Calculated properties

| formula | space group | functional | formation energy per atom [eV atom⁻¹] | expt. |
|---|---|---|---|---|
| orthorhombic LiBaSb | Pnma | DFT (r2SCAN) | -1.14 | - |
| tetragonal Mg2Ru3PdSn2 | P-4m2 | DFT (r2SCAN) | -0.29 | - |
| cubic Sr2MnFeO6 | Fm-3m | DFT (r2SCAN) | -2.42 | - |
| orthorhombic potassium tin iodide | Pnma | DFT (r2SCAN) | -1.00 | - |
| trigonal NiPtAl | P-3m1 | DFT (r2SCAN) | -0.70 | - |
| orthorhombic GeTeSe | I2_12_12_1 | DFT (r2SCAN) | -0.17 | - |
| CsAu3S2 | P-3m1 | r2SCAN+rVV10 | -0.52 | - |
| monoclinic nickel oxyhydroxide | P2_1/c | r2SCAN+U | -1.01 | NiO(OH) (phase not stated): formation enthalpy -391.2 kJ/mol (298 K) |
| MnFe2O2F4 | P42/mnm | r2SCAN+U+rVV10 | -2.35 | - |
| LuZrCl7 | P21/m | DFT (PBE) | -2.01 | - |
| orthorhombic LaTaF8 | Cccm | DFT (r2SCAN) | -3.84 | - |
| triclinic CsNaV2O6 | P-1 | DFT (r2SCAN) | -2.51 | - |